Within B3LYP-D4/C-PCM with no outer waters, [MoO(H3SiO4)(OH)2(H2O)2] in aqueous solution (distorted octahedral, doublet, ligand bound by 1 O, protonated at O ×3; ligand, in any protonation state: silicate) is found to have a highest harmonic wavenumber of 3833 cm-1.
Within r²SCAN+rVV10//rev-vdW-DF2, the reaction IrCp(CO)2* → Ir(CO)2* + (Cp)* on Ir(111) precovered with 1.9 (Cp) per nm² (slab area 1.61 × 10⁻¹⁴ cm² per cell) (remark: the same calculation in rev-vdW-DF2 missed its lab check on clean surfaces' barriers; the layer has a lower arrangement that the search missed) is found to have an energy of the transition state relative to the gas-phase reactant of -2.96 eV and an energy of the transition state less that on the clean surface, both relative to the gas of 0.72 eV.
Within DFT-PBEsol, niobium (Im-3m) (pure shear stress on the (110) plane in the [1-10] direction) is found to have a true shear stress (at 1.4% shear strain) of 0.94 GPa and a true shear stress (at 3.5% shear strain) of 2.16 GPa.
A hydroxyl's O at interstitial H (charge +1) in amorphous indium-gallium oxide (2:1 In:Ga) was studied in r²SCAN ΔSCF (remark: a learned potential made the glass; without the cell's charged background, about 0.2 eV higher per unit of positive charge; some sites include a lasting rearrangement of the glass), where its core-level O 1s binding-energy shift (relative to its element's mean in the defect-free film, mean over 33 sites) equals 1.44 eV, its core-level O 1s binding-energy shift (relative to its element's mean in the defect-free film, lowest of 33 sites) equals 0.82 eV, its core-level O 1s binding-energy shift (relative to its element's mean in the defect-free film, highest of 33 sites) equals 2.08 eV, its core-level O 1s binding-energy shift (relative to its element's mean in the defect-free film, mean over the 7 sites where it's bonded to 2 In) equals 1.18 eV, its core-level O 1s binding-energy shift (relative to its element's mean in the defect-free film, mean over the 4 sites where it's bonded to 2 In and 1 Ga) equals 1.69 eV and its core-level O 1s binding-energy shift (relative to its element's mean in the defect-free film, mean over the 11 sites where it's bonded to 3 In) equals 1.40 eV.
Within r²SCAN+rVV10, ZrCl4 adsorbed on fluorinated α-Al2O3(0001) with 5.1 terminal F and 5.1 bridging F per nm² (molecular adsorbate, areal density 0.73 nm⁻²) is found to have a shortest bond from adsorbate Cl to surface Al of 2.22 Å, a shortest bond from adsorbate Zr to surface F of 2.15 Å and a largest change in Zr-Cl bond length on adsorption of 0.357 Å.
Randomly placed interstitial B atoms in cobalt (P6_3/mmc) (3.1 for every 100 sites of the host lattice, starting from ferromagnetic order, stationary atoms, mean over transport directions, conductivities of both spins summed) was studied in LDA + Kubo-Greenwood on PBEsol geometries (remark: not checked against measurements; the extrapolation to zero broadening is over 20% unsure; spin mixing could raise it; functionals differ widely on it), where its residual resistivity equals 8.8 μΩ cm and its residual resistivity per defect concentration equals 2.8 μΩ cm per % of sites.
An N atom (bonded to H and 2 C, and to Si of the surface) of intact adsorbed HNMe2 on bare β-Si3N4(10-10) (coverage 0.76 per nm²) was studied in r²SCAN+rVV10 (remark: a bond of the surface opens), where its bond length N-H equals 1.02 Å, its shortest bond length N-C equals 1.49 Å, its longest bond length N-C equals 1.50 Å, its bond length N-Si (to the surface) equals 1.88 Å and its height above the adsorbate-free surface's top heavy atom equals 2.1 Å.
Within DFT-r2SCAN, layered hexagonal phase of ZnO with a calcium cation fraction of 41.7%, constrained to stay flat (fully relaxed, single Zn28Ca20O48 SQS) (remark: not checked against measurements) is found to have an energy relative to the wurtzite phase of 33.0 meV per formula unit.
Within r²SCAN+rVV10, the (10-10) surface of AlN, capped with one OH per top-layer Al and one H per top-layer N, in which 2.2 OH per nm² have been replaced by Br (periodic surface cell, 0.93 nm² in area) (remark: the starting surface has a lower form) is found to have a highest occupied level of the slab's upper half (relative to vacuum) of -7.33 eV and a lowest unoccupied level of the slab's upper half (relative to vacuum) of -2.44 eV.
Within ωB97M-V//ωB97X-D3(BJ), the gas-phase dissociation La(NMe2)3 → La(NMe2)2 + NMe2 (remark: not checked against measurements) is found to have a bond dissociation energy at 0 K of 3.46 eV.
the transition state in the aqueous cleavage of the Ge-Si bond of Ge(SiH3)3-SiH3 (a cluster model of SiGe) by HF2⁻ with NH4⁺ (3 further explicit waters, etchant at 1 mol/L, its parts already together, direct path with no adduct; at this point: Ge-F forms, Si-F forms, Ge-Si breaks and H transfer) was studied in ωB97M-V/SMD//B3LYP-D4, where its Ge-Si Wiberg bond order (bond to the leaving group) equals 0.17, its intrinsic atomic orbital charge on the central Ge equals 0.25 e, its intrinsic atomic orbital charge on the leaving Si equals 0.00 e and its Ge-F Wiberg bond order (forming bond) equals 0.43.
W on Bi's site in BiSbTe3 (P2/m) (an ordered alloy) was studied in r²SCAN+rVV10 with HSE06 band edges (remark: an unsure finite-size correction; spin-orbit coupling matters here, and is left out; less sure for a partly filled d or f shell; a charge may not be stable; this method missed its lab check), where its transition level above valence band (+3/0) equals 0.06 eV and its transition level below conduction band (+3/0) equals 0.54 eV.
V_Si near the interface of ZrO2 over SiO2 on Si(001) (at a depth of 7.2 Å in the Si from interface 1, between its upper (001) surface and SiO2, site bound to 4 Si) was studied in DFT-HSE06 (remark: one site in one model; a nearby site is lower; a lower state of another sort isn't counted; this method missed its lab check), where its transition level above valence band of Si (+1/0) equals 0.26 eV, its transition level below conduction band of Si (+1/0) equals 0.86 eV, its transition level above valence band of amorphous SiO2 (+1/0) equals 4.24 eV, its transition level below conduction band of amorphous SiO2 (+1/0) equals 3.23 eV, its transition level above valence band of amorphous ZrO2 (+1/0) equals 3.37 eV and its transition level below conduction band of amorphous ZrO2 (+1/0) equals 1.69 eV.
ZrO2 in the tetragonal P42/nmc structure with Nd replacing 6.25% of the cations, charge-balanced by vacancies on 1.56% of the O sites (coherent with the (111) plane of the polar phase at -2% biaxial strain, in its own most stable orientation, one SQS supercell (Zr30Nd2O63)) was studied in DFT (LDA) (remark: not checked against measurements), where its shortest edge of the pseudocubic cell equals 5.038 Å, its middle edge of the pseudocubic cell equals 5.070 Å and its longest edge of the pseudocubic cell equals 5.089 Å.
Within DFT-r2SCAN, a regular As-As bond with added H and OH near the interface of Al2O3 on As-terminated In0.5Ga0.5As(001) (1.2 Å into the In0.5Ga0.5As from its upper (001) interface with Al2O3, arsenic-terminated (interface 1)) (remark: one site in one model; this method missed its lab check) is found to have a As-H bond length (charge state 0) of 1.512 Å, a harmonic As-H stretch wavenumber (charge state 0) of 2160 cm-1, an anharmonic As-H stretch wavenumber (charge state 0) of 2070 cm-1, a harmonic As-D stretch wavenumber (charge state 0) of 1538 cm-1 and an anharmonic As-D stretch wavenumber (charge state 0) of 1492 cm-1.
The recoil ejection of HfF from the surface of a-HfO2, initially bare, with O swapped for 2 F at 2.5 nm⁻² (HfF kicked collectively along the outward normal, 2 Hf–O + 2 Hf–F bonds to the surface, Hf depth 1.83 Å below the top atom, cell area 1.19 nm², 0 K) was studied in DFT-r2SCAN (remark: a learned potential made the glass), where its mean length of its Hf-O bonds to the surface (before the kick) equals 1.96 Å, its mean length of its Hf-F bonds to the surface (before the kick) equals 2.10 Å, its Hf-F bond length within the group (before the kick) equals 1.90 Å, its total Bader charge of the group (before the kick) equals 1.97 e, its Bader charge of the kicked Hf (before the kick) equals 2.66 e and its mean Bader charge of the F bonded to it (before the kick) equals -0.75 e.
An O atom (neighbours In at 2.13 Å (which has 5 O), In at 2.22 Å (5 O), In at 2.25 Å (5 O), In at 2.31 Å (6 O); 2.76 Å from the defect) at an O vacancy (charge +2; the missing O was bonded to 3 In; nearest metals In at 2.2 Å, In at 2.2 Å, In at 2.8 Å, In at 3.3 Å and In at 3.6 Å) in amorphous indium-zinc oxide (2:1 In:Zn) (smeared by 1 eV, energy axis anchored to the peak position measured for ZnO) was studied in r²SCAN with half a core hole (remark: such values missed their lab check; a learned potential made the glass; includes a lasting rearrangement of the glass), where its onset of the O K-edge absorption (where the cross-section reaches 0.25 Mb) equals 531.05 eV, its centroid of the O K-edge absorption (over 528 to 548 eV) equals 537.99 eV, its peak energy of the O K-edge absorption (1st of 3 peaks) equals 533.7 eV, its peak energy of the O K-edge absorption (2nd of 3 peaks) equals 538.7 eV and its peak energy of the O K-edge absorption (3rd of 3 peaks) equals 542.3 eV.
Within HSE06 ΔSCF, an In atom (bonded to 4 O at 2.02 to 2.14 Å and 1 F at 2.10 Å; bonded to the added F; 2.7 Å into the amorphous InGaZn4O7 from the interface) at an O vacancy with added F (charge +1; 1.0 Å into the amorphous InGaZn4O7 from the interface) in a stack of a-Al2O3/a-InGaZn4O7 stack (remark: atoms' shifts narrowly missed their lab check; one small model of the interface; includes a wider rearrangement of the stack) is found to have a core-level In 3d binding-energy shift (relative to the mean line inside the amorphous InGaZn4O7 without the defect) of 0.59 eV.
The reaction Cl* → Cl(g) (desorption of a radical) at a surface In atom on otherwise adsorbate-free InP(110) surface (adjacent to a bare phosphorus site, in-plane cell area 1.47 nm²) was studied in r²SCAN+rVV10, where its length of the In-Cl bond before it breaks equals 2.37 Å.
Within DFT-r2SCAN, an ordered alloy with Pd on 1 of 16 Mo sites in molybdenum (Im-3m) (neutral Mo15Pd supercell, space group Pm-3m, uniaxial tension along [100], transverse stresses relaxed) is found to have a distance between the Mo-Mo neighbours that the load stretches most (at 0% tensile strain) of 3.194 Å, a distance between the Mo-Mo neighbours that the load stretches most (at 1% tensile strain) of 3.231 Å, a distance between the Mo-Mo neighbours that the load stretches most (at 2.5% tensile strain) of 3.286 Å, a distance between the Mo-Mo neighbours that the load stretches most (at 5% tensile strain) of 3.378 Å, a distance between the Mo-Mo neighbours that the load stretches most (at 7.5% tensile strain) of 3.472 Å and a distance between the Mo-Mo neighbours that the load stretches most (at 10% tensile strain) of 3.567 Å.
the reaction Ru(EtCp)(dmpd)* → Ru(EtCp)* + dmpd* on Ru(10-15) (dmpd: 2,4-dimethylpentadienyl) was studied in harmonic transition-state theory on RPBE//rev-vdW-DF2, where its log10 of the forward rate constant in s⁻¹ (200 °C) equals 11.4, its log10 of the forward rate constant in s⁻¹ (300 °C) equals 11.7 and its log10 of the forward rate constant in s⁻¹ (400 °C) equals 11.9.
Within r²SCAN+rVV10, the reaction Ba* + 2 F* + pyridine(g) → Ba vacancy + BaF2(py)(g) (py = pyridine) at a top Ba atom (originally bonded to 7 F) on BaF2 (111) (periodic surface cell, 1.48 nm² in area) (remark: not checked against measurements) is found to have an overall reaction energy per atom removed of 5.25 eV.
Within BEEF-vdW on rescaled rev-vdW-DF2 geometries, the TaSi2(10-12) slab with one H atom substituted at the Ta site 4.2 Å below its Si-terminated surface (H against the vacancy wall, formation of the vacancy counted) (remark: the same calculation in rev-vdW-DF2 missed its lab check on pure metals) is found to have a substitution energy (H taken from gaseous ½ H2, Ta returned to solid Ta) of 4.28 eV.
Within DFT-HSE06, O-site N near the a-HfO2/a-InGaZn4O7 interface (z = 5.5 Å into a-HfO2 (z = 0 at interface 2), bonding neighbors: 4 Hf) (remark: one site in one model; a metastable level; this method missed its lab check) is found to have a vertical level above valence band of amorphous InGaZn4O7 (charge 0 to -1) of 2.98 eV, a relaxation energy after the vertical transition (charge 0 to -1) of 1.40 eV, a vertical level above valence band of amorphous InGaZn4O7 (charge -1 to 0) of 0.39 eV, a relaxation energy after the vertical transition (charge -1 to 0) of 1.19 eV and a mass-weighted displacement ΔQ between the charge states (0/-1) of 5.8 amu^½ Å.